Computed values

At the r²SCAN level, Ti6NbIr5 [Immm] shows an electric field gradient Vzz at Nb of 2.48 ×10²¹ V/m², a Nb-site field-gradient asymmetry parameter of 0.72, a size of the Nb NMR quadrupolar coupling CQ of 19.2 MHz and a maximum niobium nuclear quadrupole resonance (NQR) frequency of 3.06 MHz.
According to r²SCAN+rVV10, MnSn2Se3 [Pnma] has an electric field gradient Vzz at Mn of 1.09 ×10²¹ V/m², a Mn-site field-gradient asymmetry parameter of 0.81, a size of the Mn NMR quadrupolar coupling CQ of 8.66 MHz and a maximum manganese nuclear quadrupole resonance (NQR) frequency of 2.36 MHz.
According to r²SCAN, YNp5P6 [C2/m, monoclinic] has an electric field gradient Vzz at Y of 0.19 ×10²¹ V/m² and an Y-site field-gradient asymmetry parameter of 0.77.
According to r²SCAN+U, Ni2FeSbO6 [R3, rhombohedral] has an electric field gradient Vzz at Fe of 1.78 ×10²¹ V/m², a Fe-site field-gradient asymmetry parameter of 0.00, an electric field gradient Vzz at Sb of 1.99 ×10²¹ V/m², a Sb-site field-gradient asymmetry parameter of 0.00, a size of the Sb NMR quadrupolar coupling CQ of 26.1 MHz and a maximum antimony nuclear quadrupole resonance (NQR) frequency of 7.83 MHz.
At the r²SCAN+U+rVV10 level, Tl2NiCl5 [P4/mmm, tetragonal] shows an electric field gradient Vzz at Tl of 7.92 ×10²¹ V/m², a Tl-site field-gradient asymmetry parameter of 0.15, an electric field gradient Vzz at Ni of -1.78 ×10²¹ V/m², a Ni-site field-gradient asymmetry parameter of 0.00, a size of the Ni NMR quadrupolar coupling CQ of 6.95 MHz and a maximum nickel nuclear quadrupole resonance (NQR) frequency of 3.48 MHz.
At the r²SCAN+U level, Ce2TeF4 [R-3m] shows an electric field gradient Vzz at Te of 3.25 ×10²¹ V/m² and a Te-site field-gradient asymmetry parameter of 0.16.
According to r²SCAN, ordered Nb2Sn0.5Ge0.5B [P-6m2, hexagonal] has an electric field gradient Vzz at Sn of -26.9 ×10²¹ V/m², a Sn-site field-gradient asymmetry parameter of 0.00, an electric field gradient Vzz at Ge of -13.1 ×10²¹ V/m², a Ge-site field-gradient asymmetry parameter of 0.00, a size of the Ge NMR quadrupolar coupling CQ of 62.1 MHz and a maximum germanium nuclear quadrupole resonance (NQR) frequency of 10.4 MHz.
At the r²SCAN level, FrLiCO3 [P21/c, monoclinic] shows an electric field gradient Vzz at C of 3.03 ×10²¹ V/m² and a C-site field-gradient asymmetry parameter of 0.11.
At the r²SCAN+rVV10 level, Tl2MnGeTe4 [I-42m, tetragonal] shows an electric field gradient Vzz at Tl of -4.98 ×10²¹ V/m², a Tl-site field-gradient asymmetry parameter of 0.19, an electric field gradient Vzz at Mn of -1.42 ×10²¹ V/m², a Mn-site field-gradient asymmetry parameter of 0.00, a size of the Mn NMR quadrupolar coupling CQ of 11.4 MHz and a maximum manganese nuclear quadrupole resonance (NQR) frequency of 3.41 MHz.
According to r²SCAN, La6RhAu2C [P21/c, monoclinic] has an electric field gradient Vzz at Rh of -1.20 ×10²¹ V/m², a Rh-site field-gradient asymmetry parameter of 0.67, an electric field gradient Vzz at C of -0.39 ×10²¹ V/m² and a C-site field-gradient asymmetry parameter of 0.70.
At the r²SCAN level, Sc6RhAl2 [P-62m] shows an electric field gradient Vzz at Rh of 13.9 ×10²¹ V/m², a Rh-site field-gradient asymmetry parameter of 0.00, an electric field gradient Vzz at Al of 3.37 ×10²¹ V/m², an Al-site field-gradient asymmetry parameter of 0.00, a size of the Al NMR quadrupolar coupling CQ of 11.9 MHz and a maximum aluminum nuclear quadrupole resonance (NQR) frequency of 3.58 MHz.
At the r²SCAN level, CeAgF5 [C2/c] shows an electric field gradient Vzz at Ag of -5.77 ×10²¹ V/m², an Ag-site field-gradient asymmetry parameter of 0.07, an electric field gradient Vzz at Ce of 14.8 ×10²¹ V/m² and a Ce-site field-gradient asymmetry parameter of 0.37.
At the r²SCAN level, Y3Mg2RhPt2Zn [Amm2, orthorhombic] shows an electric field gradient Vzz at Zn of 3.21 ×10²¹ V/m², a Zn-site field-gradient asymmetry parameter of 0.34, a size of the Zn NMR quadrupolar coupling CQ of 9.47 MHz and a maximum zinc nuclear quadrupole resonance (NQR) frequency of 2.78 MHz.
According to r²SCAN+rVV10, Cs3SnPSe7 [P-1, triclinic] has an electric field gradient Vzz at Sn of 11.9 ×10²¹ V/m², a Sn-site field-gradient asymmetry parameter of 1, an electric field gradient Vzz at P of 2.95 ×10²¹ V/m² and a P-site field-gradient asymmetry parameter of 0.46.
At the r²SCAN level, beta-tin tetraborate shows an electric field gradient Vzz at Sn of -11.7 ×10²¹ V/m² and a Sn-site field-gradient asymmetry parameter of 0.30.
At the r²SCAN+rVV10 level, Mg3PoSe2 [Cc, monoclinic] shows an electric field gradient Vzz at Po of -6.16 ×10²¹ V/m² and a Po-site field-gradient asymmetry parameter of 0.43.